Sr4MnAs4 [P42/nmc] was studied in r2SCAN+rVV10, where its d(log moment)/d(log volume) equals 0.66 and its hydrostatic bulk modulus equals 46.3 GPa.